- amorphous phase of InGaZnO<sub>4</sub> (270 K/ps quench), Zn atom (bonded to 4 O; 3.39 Å from the defect) at an O vacancy (charge +2; the missing O was bonded to 1 In, 1 Ga and 1 Zn; nearest metals Zn at 2.0 Å, In at 2.3 Å, Ga at 2.5 Å, Zn at 3.1 Å and In at 3.3 Å): HSE06 on r2SCAN geometries (remark: such values missed their lab check; a learned potential made the glass; the sign means little, as η is near 1) quadrupole coupling C_Q of ⁶⁷Zn -35.4 MHz
- amorphous oxide of In and Zn in the atomic ratio 1:1, Zn atom (bonded to 4 O; 2.29 Å from the defect) at interstitial H (charge -1; as H on metal; nearest metals In at 1.8 Å, Zn at 2.3 Å, Zn at 2.7 Å, Zn at 2.9 Å and Zn at 3.0 Å): LAK on r2SCAN geometries (remark: such values missed their lab check; a learned potential made the glass; usually not the lowest form at this charge; includes a lasting rearrangement of the glass) quadrupole coupling C_Q of ⁶⁷Zn 30.6 MHz
- amorphous InGaZnO_x (In/Ga/Zn molar ratio 1/3/6), Zn atom (bonded to 4 O at 1.91 to 2.12 Å), non-defective cell, melt-quench realization 3: r2SCAN (remark: such values missed their lab check; a learned potential made the glass) quadrupole coupling C_Q of ⁶⁷Zn 33.2 MHz, field-gradient asymmetry η 0.83
- amorphous InGaZnO_x (In/Ga/Zn molar ratio 2/1/3), Zn atom (bonded to 4 O; 2.92 Å from the defect) at interstitial H (charge +1; as a hydroxyl; nearest metals Zn at 2.3 Å, Zn at 2.3 Å, Zn at 2.7 Å, Zn at 2.7 Å and Ga at 2.8 Å): HSE06 on r2SCAN geometries (remark: such values missed their lab check; a learned potential made the glass) quadrupole coupling C_Q of ⁶⁷Zn -18.3 MHz
- amorphous oxide of In and Zn in the atomic ratio 1:5, Zn atom (bonded to 4 O at 1.90 to 2.01 Å), non-defective cell, melt-quench realization 2: r2SCAN (remark: such values missed their lab check; a learned potential made the glass) quadrupole coupling C_Q of ⁶⁷Zn -22.1 MHz, field-gradient asymmetry η 0.34
- amorphous oxide of Ga and Zn in the atomic ratio 1:2, Zn atom (neighbours O at 1.93, 1.96 and 2.11 Å; H at 1.71 Å; nearest metal Zn at 2.84 Å; 1.71 Å from the defect) at an O vacancy holding one H (charge +1; as H on metal; the missing O was bonded to 4 Zn; nearest metals Zn at 1.8 Å, Zn at 2.0 Å, Zn at 2.5 Å, Zn at 3.0 Å and Ga at 3.0 Å): HSE06 on r2SCAN geometries (remark: such values missed their lab check; a learned potential made the glass; the sign means little, as η is near 1) quadrupole coupling C_Q of ⁶⁷Zn 20.5 MHz, field-gradient asymmetry η 0.90
- amorphous In-Zn oxide (In:Zn = 1:2), Zn atom (bonded to 5 O; 3.34 Å from the defect) at an O vacancy holding one H (charge -1; as H on metal; the missing O was bonded to 2 In and 2 Zn; nearest metals Zn at 1.9 Å, Zn at 2.0 Å, In at 2.2 Å, In at 2.4 Å and Zn at 3.3 Å): HSE06 on r2SCAN geometries (remark: such values missed their lab check; a learned potential made the glass; it may ionize in a larger cell; metals trap two of the electrons, and in HSE06 such forms are almost never as stable as charge +1; the sign means little, as η is near 1) quadrupole coupling C_Q of ⁶⁷Zn 18.1 MHz
- amorphous InGaZnO_x (In/Ga/Zn molar ratio 5/1/3), Zn atom (bonded to 4 O at 1.87 to 2.08 Å), non-defective cell, melt-quench realization 2: r2SCAN with semicore states (remark: such values missed their lab check; a learned potential made the glass) quadrupole coupling C_Q of ⁶⁷Zn -23.8 MHz
- amorphous InGaZnO_x (In/Ga/Zn molar ratio 2/1/1), Zn atom (bonded to 4 O; 3.96 Å from the defect) at interstitial H (charge +1; as a hydroxyl; nearest metals Zn at 2.3 Å, Ga at 2.4 Å, Zn at 2.9 Å, Zn at 3.0 Å and In at 3.0 Å): HSE06 on r2SCAN geometries (remark: such values missed their lab check; a learned potential made the glass; the structure isn't a minimum in HSE06) quadrupole coupling C_Q of ⁶⁷Zn 17.6 MHz
- amorphous InGaZnO_x (In/Ga/Zn molar ratio 5/1/6), Zn atom (bonded to 4 O at 1.90 to 2.11 Å), non-defective cell, melt-quench realization 4: LAK on r2SCAN geometries (remark: such values missed their lab check; a learned potential made the glass) quadrupole coupling C_Q of ⁶⁷Zn 29.3 MHz
- amorphous InGaZnO_x (In/Ga/Zn molar ratio 1/1/4), Zn atom (bonded to 4 O; 3.37 Å from the defect) at an O vacancy (charge +2; the missing O was bonded to 1 Ga and 3 Zn; nearest metals Zn at 2.2 Å, Zn at 2.4 Å, Ga at 2.4 Å, Zn at 2.6 Å and Ga at 3.1 Å): HSE06 on r2SCAN geometries (remark: such values missed their lab check; a learned potential made the glass) quadrupole coupling C_Q of ⁶⁷Zn 31.6 MHz
- amorphous InGaZnO_x (In/Ga/Zn molar ratio 3/1/2), Zn atom (neighbours O at 1.95, 1.98, 1.99 and 2.48 Å; H at 1.77 Å; nearest metal Zn at 2.89 Å; 1.77 Å from the defect) at interstitial H (charge -1; as H on metal; nearest metals Zn at 1.8 Å, In at 1.9 Å, Zn at 2.5 Å, In at 2.7 Å and Ga at 3.3 Å): HSE06 on r2SCAN geometries (remark: such values missed their lab check; a learned potential made the glass; usually not the lowest form at this charge; includes a lasting rearrangement of the glass) quadrupole coupling C_Q of ⁶⁷Zn 17.4 MHz, field-gradient asymmetry η 0.78